1. MgIn2SnBr6 (R3): r²SCAN+rVV10 electron effective mass in the ab plane 0.67 m0, effective mass of electrons along the crystallographic c axis 0.55 m0
2. LiCr(PO4)(OH) (#2): r²SCAN+U valence-band effective DOS at 300 K 2.6e+20 cm⁻³, E(VB) − E(VB−1) in the spin channel of the valence-band maximum 0.11 eV, splitting between the highest spin-up and highest spin-down valence states 0.98 eV
3. Li3AuO3 (#136): r²SCAN shifted to the HSE06 gap refractive index at 589 nm (E ⊥ c) 2.27, refractive index n in the crystallographic c direction at λ = 589 nm 1.80
4. TaVSn (#107): DFT (r2SCAN) density of states at the Fermi level with spin-orbit coupling 0.38 per eV per atom
5. Na2HfWO6 (#148): DFT (r2SCAN) ⟨V_Bader⟩(Na) 8.2 Å³, ⟨V_Bader⟩(Hf) 9.9 Å³, ⟨V_Bader⟩(W) 8.5 Å³, ⟨V_Bader⟩(O) 14.1 Å³
6. SrAu2F8 (#97): DFT (r2SCAN) band-gap shift per unit pressure -16.5 meV/GPa, calculated hydrostatic deformation potential of the gap (dE_g/dlnV) 0.52 eV, calculated derivative of the smallest direct gap with respect to ln V 0.52 eV, bulk modulus 31.7 GPa
7. SrPbBr4 (#12): r²SCAN+rVV10 effective mass of holes in a direction inclined at 5° to [10−1] 0.87 m0, mh* along b 1.1 m0, hole effective mass mh* at 24° from the (001) normal 3.2 m0
8. Sc2Mg2InGa (#187): DFT (r2SCAN) magnetization M 0.03 μB/atom
9. CaTiTa(PO4)3 (#161): r²SCAN+U per-atom electron population of the occupied Ti(3d) states 2.1, occupied Ti 3d band center relative to the valence band maximum -4.47 eV, per-atom electron population of the occupied Ta(5d) states 2.6, occupied Ta 5d band center relative to the valence band maximum -5.63 eV, per-atom electron population of the occupied P(3p) states 1.0, occupied P 3p band center relative to the valence band maximum -8.81 eV
10. TlCaScCl6 (P-31c): r²SCAN+rVV10 energy separation ΔE to the next valence band 0.42 eV
11. Sc2HfNi4Si4 (#71): DFT (r2SCAN) shortest Ni–Si distance 2.33 Å, shortest Hf–Si distance 2.73 Å, shortest Sc–Si distance 2.73 Å
12. CsGeH (#11): r²SCAN+rVV10 ΔEf -0.26 eV atom⁻¹
13. Ta4MoC4 (I4/m): DFT (r2SCAN) PDOS(EF) of tantalum 5d orbitals per eV per atom of Ta 0.25, PDOS(EF) of molybdenum 4d orbitals per eV per atom of Mo 0.73, PDOS(EF) of carbon 2p orbitals per eV per atom of C 0.086
14. Fe3Zn5 (#65): DFT (r2SCAN) ΔEf -0.01 eV atom⁻¹
15. PdIn6Bi2 (#189): r²SCAN+rVV10 calculated fundamental gap including spin–orbit effects 0.00 eV
16. Nb6GaGe (Pm-3): DFT (r2SCAN) reflectance at a wavelength of 450 nm 53 %, reflectance at a wavelength of 550 nm 57 %, reflectance at a wavelength of 633 nm 57 %, reflectance at a wavelength of 650 nm 56 %